Task: estimate the r²SCAN+rVV10 result for the (010) surface of Pb6S2SeTe3 (space group C2/m) (19.7 Å film).
Answer: VBM depth below vacuum 4.7 eV

Q: What does DFT-r2SCAN give for the (112̄0) surface plane of ordered In₀.₅Ga₀.₅P (space group R3̄m) (film thickness 8.0 Å)?
A: The VBM depth below vacuum is 5.1 eV.

Task: estimate the rev-vdW-DF2 result for the (001) surface of IrPTe (space group Pbca) (6.1 Å film).
Answer: VBM depth below vacuum 5.2 eV

Task: estimate the DFT-HSE06 result for a free-standing 2D crystal of In₂PbF₄ (space group I4/mmm) (1L).
Answer: VBM depth below vacuum 5.6 eV

Task: estimate the DFT-PBEsol result for the (010) surface plane of ordered Mg₀.₄Cd₀.₆Se₀.₄Te₀.₆ (space group Imm2) (film thickness 8.9 Å).
Answer: VBM depth below vacuum 5.6 eV

Task: estimate the DFT-HSE06 result for the (110) surface plane of RuFeP₄ (space group P2/m) (film thickness 12.2 Å).
Answer: VBM depth below vacuum 5.0 eV

Q: What does DFT-r2SCAN give for the (010) surface plane of Ba₂CaMoO₆ (space group C2/m) (film thickness 11.7 Å)?
A: The VBM depth below vacuum is 5.2 eV.

Task: estimate the HSE06+D3 result for a free-standing 2D crystal of HfSe₃ (space group P2₁/m) (1L).
Answer: VBM depth below vacuum 5.8 eV